Computed values

N on O's site next to interstitial F in alpha-quartz SiO2 (space group P3221) (in its lowest form at each charge) was studied in HSEsol (remark: not checked against measurements), where its (+1/0) charge transition level above the VBM equals 1.67 eV, its linear pressure coefficient of ε(+1/0) − E_VBM equals 25 meV/GPa and its pressure coefficient of EC − ε(+1/0) equals 79 meV/GPa.
Within transition-state theory on r²SCAN+rVV10 with PBEsol's prefactor, an individual Rh atom on the (110) surface of Ir (remark: this method missed its lab check on barriers; the program warned about an electronic state; the slab's magnetism may be an artefact) is found to have a single-path hopping rate in the most favorable direction at 25 °C of 0.11 s⁻¹, a single-path hopping rate in the most favorable direction at 100 °C of 48 s⁻¹, a single-path hopping rate in the most favorable direction at 250 °C of 46000 s⁻¹ and a single-path hopping rate in the most favorable direction at 400 °C of 2.1e+06 s⁻¹.
The band of the N-H stretch of weakly hydrogen-bonded NH bonded to two Si (one mode per cell) on amorphous Si3N4 with 4.3 F and 4.3 NH per nm² (1.2 nm² cell) was studied in DFT-PBEsol (remark: one small patch, and a learned potential made the glass), where its mean length of the bonds involved in the stretch equals 1.023 angstrom.
An O atom (neighbours Ga at 1.86 Å (which has 4 O), Ga at 2.02 Å (5 O), In at 2.24 Å (6 O), In at 2.37 Å (5 O); 3.37 Å from the defect) at an O vacancy (charge 0; the missing O was bonded to 2 Ga and 1 Zn; nearest metals Zn at 1.5 Å, Ga at 1.5 Å, Ga at 2.6 Å, In at 3.3 Å and In at 3.8 Å) in a-InGaZnO4 at a low density of 5.24 g/cm³ was studied in LAK ΔSCF on r²SCAN geometries (remark: not checked against measurements; a learned potential made the glass; includes a lasting rearrangement of the glass), where its O 1s BE shift vs. mean O BE of the defect-free film equals -0.12 eV.
dissociative electron attachment to gas-phase TeBr(NH2) producing TeBr⁻ and NH2 was studied in PBE0-D3(BJ)//ωB97X-D3(BJ) (remark: not checked against measurements), where its thermochemical threshold Eth(0 K) equals -0.01 eV.
The complex formed by the H interstitial and substitutional Ga on the Sn site in rutile O2Sn (charge 0, atom: O with 1 H at 0.98 Å, 2 Sn at 2.17 Å and 1 Ga at 2.24 Å, 1.0 Å from the defect) was studied in HSE06 ΔSCF on r²SCAN geometries (remark: such values missed their lab check), where its O 1s core-level shift (CLS) referenced to the ideal bulk crystal equals 1.84 eV.
Within r²SCAN+rVV10, the reaction C6H13S* + H2 → HexSH + H* at a full inhibitor layer of hexanethiol (bound by HexSH → C6H13S* + ½ H2; 5.7 per nm²) on bare Ru(0001) (1.57 nm² cell) (remark: this method missed its lab check on layers' densities and losses) is found to have a reaction energy from the separated reactants to the adsorbed products of 0.80 eV, a reaction energy including product desorption, relative to the separated reactants of 2.20 eV, an E(separated products) − E(separated reactants), with the surface annealed of 2.05 eV and a gaseous product desorption energy of 1.40 eV.
Al3Ru2 (space group I4/mmm) (0.2 at.% excess Al) was studied in PBEsol + dilute-defect thermodynamics (remark: the same calculation in r2SCAN missed its lab check on diffusion in compounds; uses lower magnetic states in which it wasn't relaxed), where its total effective activation energy Qc for diffusion parallel to the c axis by the Al antisite/vacancy defect pair at 300 °C, sum of formation and migration terms equals 3.67 eV.
Within DD-r²SCAN, N on O's site in monoclinic HfO2 (space group P21/c) (on the O site with 3 Hf neighbours at a mean 2.08 Å, net spin 0 μB at charge +5 and 1 μB at charge +4) (remark: it has rearranged away from the named sites; an unsure charge correction; the host also self-traps holes; such values missed their lab check) is found to have a vertical absorption energy for exciting a valence band electron to the defect at charge +5 of 2.31 eV.
diffusion of Fe along the fcc Cu Σ5 (210)[001] symmetric tilt GB was studied in DFT (r2SCAN) (remark: this method missed its lab check; may depend on the cell's width), where its total activation energy for diffusion along [001] equals 0.86 eV, its total activation energy for diffusion along [1-20] equals 0.88 eV, its activation energy difference relative to bulk diffusion, along the easiest direction equals -1.07 eV and its activation energy in the easiest direction minus the bulk value, plus the segregation energy equals -1.15 eV.
the gas-phase dissociation ZrCl3(OtBu) → ZrCl3 + OtBu was studied in PBE0-D3(BJ)//ωB97X-D3(BJ) (remark: not checked against measurements), where its ΔE_diss(0 K) equals 5.02 eV.
Within DFT (r2SCAN), an undercoordinated Si atom with three Si neighbours near the interface of a HfO2/SiO2 stack on Si(001) (0.6 Å into the Si from interface 4, the lower (001) face of Si against SiO2, total charge 0, reaction: Si• + H2 → Si-H + H) (remark: one path at one site in one model; the released atom ends up bonded, not free; an end point may not be fully relaxed; more than one step, with one saddle converged; the path dips below its end; the same calculation in HSE06 missed its lab check) is found to have a reverse activation energy of 0.68 eV.
The etch step (*Si)3SiCl + HCl(g) → (*Si)2SiCl2 + *SiH (HCl breaking the Si-Si back bond) on Cl-terminated Si(111) with one Cl per top-layer Si atom (1.15 nm² cell) was studied in rev-vdW-DF2//r²SCAN+rVV10 (remark: not checked against measurements), where its adsorption energy before reaction (negative if bound) equals -0.14 eV.
the fourth transition state in the aqueous cleavage of the Si-N bond of SiF3-NH2 (a cluster model of silicon nitride) by HF (3 further explicit waters, etchant at 1 mol/L, associative path; at this point: Si-N breaks and 3 H transfers) was studied in ωB97M-V/SMD//B3LYP-D4, where its Wiberg index of the scissile Si–N bond to the leaving group equals 0.10, its IAO partial charge of the central Si equals 2.03 e and its IAO charge on the leaving N equals -0.85 e.
the aqueous oxidation of the Si-C bond of Si(OH)3-CH2SiH3 (a cluster model of SiC or SiCO) by peracetic acid (3 further explicit waters, etchant at 1 mol/L, multistep oxidation) was studied in ωB97M-V/SMD//B3LYP-D4 (remark: this method missed its lab check; probably too high, as this functional overestimates saddles with a long O-O bond), where its electronic part (gas phase) of the Gibbs activation barrier at 25 °C equals 92.1 kJ mol⁻¹, its implicit solvation term in ΔG‡ (25 °C) equals -2.9 kJ mol⁻¹, its zero-point energy contribution to the Gibbs free energy of activation at 25 °C equals 8.0 kJ mol⁻¹, its thermal enthalpy component of the free energy barrier at 25 °C equals -2.5 kJ mol⁻¹ and its contribution of the entropy of activation to ΔG‡ at 25 °C (−TΔS‡) equals 60.9 kJ mol⁻¹.
One CH4 molecule in organosilicate glass (SiCOH) with one methyl group to each Si (modelled as Si22C22O33H66) was studied in r²SCAN on r²SCAN+rVV10 geometries (remark: not checked against measurements; the glass is a bond-switching model; in some cells what the saddle joins is unconfirmed, or the top is approximate, as no saddle converged, or the gas only turns or shifts at the saddle, or a lower path may be missing, or one of the path's saddles is unconfirmed, so the barrier may be too low), where its permeation energy barrier ΔE_perm (top of the easiest pathway through the glass, with the free gas as zero), median value for 5 cells equals 0.52 eV and its diffusion energy barrier ΔE_diff (top of the easiest pathway through the glass, with the lowest-energy site as zero), median value for 5 cells equals 0.56 eV.
Within r²SCAN+SOC + Boltzmann transport with a constant mean free path, TlCu4S3 (space group P4/mmm) (r2SCAN structure) (remark: the same calculation in r2SCAN missed its lab check; so anisotropic that a polycrystal's value can lie far from the mean) is found to have a low-field Hall coefficient R0 for H ∥ a at T = 295 K of 6.11 ×10⁻¹⁰ m³/C, a low-field ordinary RH (295 K, H ∥ c) of 7.62 ×10⁻¹⁰ m³/C and an ordinary RH at 295 K (low-field limit, directional average, negative if electron-like) of 6.61 ×10⁻¹⁰ m³/C.
Within HSE06 on r²SCAN+rVV10 geometries, Al0.75Sc0.25N (wurtzite), Ge content 18.8% of cation sites, compensating cation vacancies 6.25% of cation sites (stress-free, one quasi-random Al24Sc12Ge9N48 cell, lowest unconstrained path found for polarization reversal in 48 formula units) (remark: not checked against measurements) is found to have an energy barrier for polarization reversal of 49.4 meV per formula unit.
Within DFT (r2SCAN), Cl at the Rh Σ3 (111)[1-10] symmetric tilt GB (fcc) (one solute atom per 0.75 nm²) (remark: not checked against measurements; the host has moments that may be an artifact) is found to have a surface segregation energy from a substitutional site in bulk Rh, solute left at its as-cleaved site (negative if bound) of -3.75 eV.
The etch step *ReCl4 + *Cl → ReCl5(g) (the Re is an adatom, and takes Cl from the terrace) on Re(0001) whose terrace holds 5.7 Cl atoms per nm² (1.05 nm² cell) was studied in r²SCAN+rVV10 (remark: not checked against measurements; a structure isn't fully relaxed), where its surface reaction energy before product desorption equals 0.29 eV and its reaction energy with the product kept adsorbed in its lowest-energy geometry found equals -0.01 eV.
Within rev-vdW-DF2, the elementary step AlH(CH3)2* + TiF4* → AlH(CH3)2F* + TiF3* on Al-terminated Al3Ti(110) (remark: this method missed its lab check) is found to have an Ea relative to separately adsorbed reactants of 0.87 eV.
AlRu (space group Pm-3m) (in tension along [211], other stresses relaxed) was studied in DFT (r2SCAN) (remark: run without spin, though a magnetic state lies lower at the highest stress), where its minimum phonon frequency over q-points commensurate with a small supercell at a tensile strain of 10% (excluding acoustic modes at Γ, imaginary given as negative) equals 2.20 THz and its minimum phonon frequency over q-points commensurate with a small supercell at a tensile strain of 12.5% (excluding acoustic modes at Γ, imaginary given as negative) equals 1.36 THz.
Within transition-state theory with Eckart tunneling on ωB97M-V//ωB97X-D3(BJ), the gas-phase protolysis Ru(EtCp)2 + CH3OH → Ru(CH3O)(EtCp) + EtCpH (EtCpH: 1-ethylcyclopentadiene) (remark: this method missed its lab check on rates) is found to have a log10 P_rxn (per collision, T = 100 °C, high-pressure limit) of -33.9, a log10 P_rxn (per collision, T = 200 °C, high-pressure limit) of -27.2, a log10 P_rxn (per collision, T = 300 °C, high-pressure limit) of -23.3 and a log10 P_rxn (per collision, T = 400 °C, high-pressure limit) of -20.6.
Within DFT-PBEsol, erbium-doped tetragonal ZrO2 (space group P42/nmc) with Er on 6.25% of its cation sites and compensating vacancies on 1.56% of its O sites (stress-free, one quasi-random Zr30Er2O63 cell) (remark: the same calculation in r2SCAN+rVV10 missed its lab check) is found to have an εr^S (static, mean) of 43.4, a minimum principal value of the static relative permittivity tensor at fixed strain of 22.4, an intermediate principal static dielectric constant at constant strain of 53.1 and a largest principal static εr at constant strain of 54.8.
the Cl* adlayer on C54-TiSi2(131) (Si/Ti termination, a < b < c) (1.11 nm² cell) was studied in RPBE//rev-vdW-DF2 (remark: not checked against measurements; the surface itself rearranges; at best metastable in rev-vdW-DF2; a forced packing, past saturation), where its mean reaction energy per adsorbate for forming the adlayer from Cl2(g), at 11.8 nm⁻² equals -1.09 eV.
AlN(0001) (0.75 ML NH2 and 0.25 ML NH3 filling the Al top sites) + 1.0 HF adsorbed per nm² (1.00 nm² cell) was studied in r²SCAN+rVV10 (remark: from a provisional projection; the polar slab has an unscreened field), where its arithmetic mean of the F-Al ICOHP over added F atoms bonded to 1 Al equals -6.98 eV and its ⟨ICOBI⟩(F–Al), added F, CN_Al = 1 equals 0.52.
Within harmonic transition-state theory on optB88-vdW//rev-vdW-DF2, F–P bond cleavage in adsorbed PF, leaving F* and P*, on tetragonal MoSi2(112) with Si termination (remark: the same calculation in rev-vdW-DF2 missed its lab check on barriers) is found to have a log10(kf/s⁻¹) at 200 °C of 8.3, a log10(kf/s⁻¹) at 300 °C of 9.1 and a log10(kf/s⁻¹) at 400 °C of 9.6.
Substitutional Li on the Zn site in wurtzite OZn (space group P63mc) (charge -1, atom: O with 3 Zn at 1.92 to 1.93 Å and 1 Li at 1.98 Å, 2.0 Å from the defect) was studied in DFT (r2SCAN), where its ground-state Bader charge of O equals -1.29 e and its O Bader charge variation ΔQ with respect to the perfect lattice equals -0.02 e.
Within DFT (r2SCAN), the +2 charge state of the peroxide created when holes self-trap in amorphous 2:1:3 In-Ga-Zn oxide (charge +2, as a peroxide ion, with O bonded to Zn at 2.00 Å, Zn at 2.07 Å, Zn at 2.09 Å, and O bonded to Zn at 2.13 Å, In at 2.27 Å) (remark: a learned potential made the glass; the holes would rather be in the valence band) is found to have a r(O–O) of 1.513 angstrom, an ω_max of the defect (harmonic, host fixed) of 766 cm⁻¹ and a Bader charge averaged over those O atoms of -0.70 e.
Within ωB97M-V/SMD//B3LYP-D4, the second transition state for In–N bond cleavage in InCl2(H2O)-NH2 (InN cluster model) by H3PO4 in aqueous solution (3 further explicit waters, etchant at 1 mol/L, a path on which the metal first binds the new group; at this point: In-N breaks) is found to have a Wiberg index of the scissile In–N bond to the leaving group of 0.09, an IAO partial charge of the central In of 1.32 e and an IAO charge on the leaving N of -0.84 e.
the gas-phase reaction Zr(OEt)4 + HF → ZrF(OEt)3 + EtOH was studied in transition-state theory on ωB97M-V//PBE0-D3(BJ) (remark: not checked against measurements; the reactants first form a complex; the barrier from the reactants' complex may be much higher; at the collision or kT/h limit), where its log10 of the effective first-order rate constant in s⁻¹ for 100 Pa of coreactant at 200 °C equals 6.9.
Within DD-PBE0 on r²SCAN geometries, an extra magnesium atom in amorphous SiO2 with an OH content of one group per six Si atoms (mean over cells' lowest sites) (remark: not checked against measurements; the glass is a bond-switching model) is found to have a (+2/0) charge transition level above the VBM of 6.24 eV.